Simulation summary

r²SCAN-D4//ωB97X-D3(BJ) run on gas-phase ion-pair formation e⁻ + SiMe3(OtBu) → SiMe3⁺ + OtBu⁻ + e⁻ (remark: not checked against measurements) finished: thermodynamic energy threshold E_thr at 0 K = 9.32 eV
r²SCAN+rVV10 run on Re(0001) at a terrace loading of 8.6 O/nm², etch step *ReO + *O → ReO2(g) (the Re is an adatom, and takes O from the terrace), cell area 1.05 nm² (remark: not checked against measurements; the open-shell product is less sure) finished: highest overall barrier between any state and a later state, with the desorption step counted = 5.30 eV
rev-vdW-DF2 run on pristine (111) facet of Cu, ordered monolayer of the thiol C4H10S (R-SH → RS* + ½ H2, R = butyl), coverage 4.55 molecules nm⁻², 1 per surface cell (remark: this kind of calculation missed its lab check; without the metal adatoms that real thiolates bind; such changes were mostly too negative) finished: work function shift ΔΦ on coating = -1.19 eV
scalar-relativistic CCSD(T) run on two-atom system of uncharged Rh and Ba in free space, lowest-energy state found, with respect to the isolated atoms (remark: not checked against measurements) finished: V(r = 0.6 Å) = 1928.2 eV, V(r = 0.8 Å) = 686.0 eV, V(r = 0.9 Å) = 433.5 eV, V(r = 1 Å) = 270.4 eV, V(r = 1.1 Å) = 167.5 eV, V(r = 1.2 Å) = 103.3 eV
HSE run on monoclinic HfO2 in P21/c, Sn on Hf's site next to a vacancy of O, charge -1, spin 1/2, on the O site with 3 Hf at a mean 2.08 Å, about C1 symmetry, nucleus: O with 2 Hf at 2.00 to 2.09 Å and 1 Sn at 2.12 Å, 2.12 Å from the atom with the most spin finished: ¹⁷O isotropic hyperfine coupling constant = -36.0 MHz, anisotropic ¹⁷O hyperfine coupling constant b (A∥ = a + 2b) = -5.26 MHz, electric quadrupole interaction constant eQV_zz/h of O-17 = -2.10 MHz, EFG asymmetry parameter η = 0.56, Voronoi spin population of the atom = 0.039 electrons, s-orbital spin population in the atom's PAW sphere = 0.004 electrons
LDA run on anatase TiO2 with 1 Nd for Ti and 1 F for O in 8 formula units, lowest arrangement found, stress-free, space group Cm, the ideal anatase cell's axes a ≤ b, single domain at 0 K and fixed strain (remark: the same calculation in r2SCAN+rVV10 missed its lab check; the cell is polar, so this may be a frozen ferroelectric's response) finished: dielectric constant along b between fields of ±1 MV/cm = 75.2, change in polarization along b on applying 1 MV/cm = 6.57 μC/cm², stored energy density at 1 MV/cm along the b axis = 3.11 J/cm³
r²SCAN+rVV10 with PBEsol's Born charges and ε∞ run on RP-type layered perovskite Sr5Ti4O13, (001) film at -3% biaxial strain, space group Ccce, the ideal Ruddlesden-Popper cell's axes a ≤ b, single domain at 0 K and fixed strain (remark: this method missed its lab check) finished: average static permittivity ⟨εs⟩ = 79.9, out-of-plane static dielectric constant = 103, a-axis static dielectric constant = 68.3, static permittivity εb = 68.3, c-axis static κ = 103
ωB97M-V//ωB97X-D3(BJ) run on gas-phase dissociation GeMe3Br⁺ → GeMe2Br + CH3⁺ (remark: not checked against measurements) finished: 0 K dissociation energy = 3.65 eV
r²SCAN run on NiSi in Pnma, No. 62, substitutional phosphorus impurity at the silicon site finished: Ω_rel (supercell size: 192 sites) = 0.1 Å^3, shortest defect–Ni distance = 2.20 Å, net atomic charge of the P defect atom from Bader analysis = -0.34 e
LDA on r²SCAN+rVV10 geometries run on tetragonal P4mm BaTiO3(001) ferroelectric capacitor with Pt(001) electrodes under short-circuit boundary conditions, 25 cation planes thick, ending in TiO2, fcc Pt strained to fit the film, abrupt single-domain model (remark: the same calculation in HSE06 missed its lab check; carriers spilled into the film in r2SCAN+rVV10, so barriers and fields reflect a pinned band edge, not the interface) finished: EC − EF at the interface that the polarisation points away from = 0.24 eV, electron injection barrier at the electrode to which the polarization points = -0.24 eV, φBp at the interface where P points from the electrode into the film = 1.53 eV, p-type Schottky barrier with polarisation pointing towards the interface = 2.01 eV
r²SCAN run on (305)/[010] STGB in C11b MoSi2 (remark: a lower structure may exist) finished: minimum Mo-Mo distance = 3.02 Å, shortest molybdenum-silicon distance = 2.44 Å, minimum Si-Si distance = 2.24 Å
scalar-relativistic ωB97M-V run on two-atom system of uncharged He and Al in free space, lowest-energy state found, with respect to the isolated atoms (remark: not checked against measurements) finished: V(r = 0.25 Å) = 430.2 eV, V(r = 0.3 Å) = 302.1 eV, V(r = 0.35 Å) = 224.9 eV, V(r = 0.4 Å) = 174.0 eV, V(r = 0.45 Å) = 136.7 eV, V(r = 0.5 Å) = 107.6 eV